{"compound": "tetragonal Cs2ReBr2Cl4", "space_group": "I4/mmm, no. 139", "method": "r2SCAN+rVV10", "AFM ordering temperature (TN) [K]": 25, "magnetic transition temperature (MFA) [K]": 34, "paramagnetic Curie–Weiss temperature [K]": -52, "width of the magnon spectrum [meV]": 7.4, "maximum spin-wave velocity [km/s]": 5.7, "spin-wave velocity along the slowest direction [km/s]": 3.2}
{"compound": "FeIn2S4", "space_group": "I-42m", "method": "r2SCAN+rVV10 shifted to the HSE06 gap", "ordinary-ray index of refraction at a wavelength of 589 nm": 2.42, "refractive index nc at 589 nm": 2.47}
{"compound": "orthorhombic La6In5Al", "space_group": "Immm, no. 71", "method": "DFT (r2SCAN)", "optical reflectivity R at 450 nm [%]": 59, "optical reflectivity R at 550 nm [%]": 62, "optical reflectivity R at 633 nm [%]": 56, "optical reflectivity R at 650 nm [%]": 57}
{"compound": "orthorhombic Sc4Sb3S", "space_group": "Cmmm, no. 65", "method": "DFT (r2SCAN)", "rigidity modulus [GPa]": 46.8, "Young's modulus (Y) [GPa]": 116, "transverse contraction ratio": 0.24, "density [g/cc]": 5.09, "hydrostatic bulk modulus [GPa]": 75.3, "universal elastic anisotropy (AU)": 0.62}
{"compound": "orthorhombic ZrIr4Si2", "space_group": "Pnma, no. 62", "method": "DFT (r2SCAN)", "partial DOS of Zr 4d states at EF per eV and Zr atom": 0.62, "partial DOS of Ir 5d states at EF per eV and Ir atom": 0.49, "partial DOS of Si 3p states at EF per eV and Si atom": 0.18}
{"compound": "rhombohedral MgCrF6", "space_group": "R-3, no. 148", "method": "r2SCAN+U", "effective density of states in the valence band at 300 K [cm^-3]": 1.6e+21, "energy separation to the next valence band of the same spin [eV]": 0.00, "energy distance to the opposite-spin VBM [eV]": 1.57}
{"compound": "orthorhombic Mn3VO6", "space_group": "Cmc21, no. 36", "method": "r2SCAN+U", "formation enthalpy [eV atom⁻¹]": -2.17}
{"compound": "K4P2Se6·4H2O", "space_group": "Cmce", "method": "r2SCAN shifted to the HSE06 gap", "refractive index along the a axis at 589 nm": 2.17, "b-axis refractive index at 589 nm": 1.98, "refractive index nc at 589 nm": 2.16}